DFT (r2SCAN) run on SrYSi4 (space group I-4m2) finished: ΔHf = -0.5 eV per atom
a test of r2SCAN+U's magnetic order (no splitting calculated) run on PtNi2Mg4O8 (space group Pmmm, orthorhombic) finished: HSE06-calculated average altermagnetic (AM) splitting of opposite-spin bands = 0.000 eV
r2SCAN+D3 run on EuTe (space group P63/mmc, hexagonal) finished: magnetic moment = 3.5 μ_B/atom
r2SCAN+rVV10 run on TcBr3 (space group Fddd) finished: volumetric mass density = 5.37 g/cm³, ΔE vs. competing phases = 30 meV/atom, cohesive energy (E_coh) = 3.27 eV per atom, DOS at EF = 0.20 per eV per atom
r2SCAN+rVV10 run on ScLiCs2Cl6 (space group P-3m1, trigonal) finished: ΔHf = -2.5 eV per atom
r2SCAN+rVV10 run on BeLaCl5 (space group C2/c, monoclinic) finished: mean atomic volume = 25 Å^3/atom
DFT-PBE run on TiNbSi (space group P-62m) finished: volumetric mass density = 5.85 g/cm³, cohesive energy (E_coh) = 6.29 eV per atom, DOS at EF = 0.69 per eV per atom
DFT (r2SCAN) run on Li3BiF6 (space group Pmn21) finished: volumetric mass density = 5.16 g/cm³, ΔE vs. competing phases = 39 meV/atom, cohesive energy (E_coh) = 4.14 eV per atom
r2SCAN+rVV10 run on Sn2P2S6 (space group P21/c) finished: magnetic moment = 0.0 μ_B/atom
RPBE run on Hf4Cs2O9 (space group C2/m, monoclinic), compare: mixture finished: V0 (RPBE) = 16.10 Å^3/atom, formation energy computed using the RPBE functional = -2.840 eV per atom
r2SCAN+rVV10 run on Fe4O5(OH)3 (space group P1) finished: mean atomic volume = 9 Å^3/atom
r2SCAN+rVV10 run on PbSe (space group I41/amd, tetragonal) finished: ΔHf = -0.6 eV per atom; vs experiment: PbSe (Fm-3m): formation enthalpy = -102.9 kJ/mol, or -0.5332 eV/atom (298 K)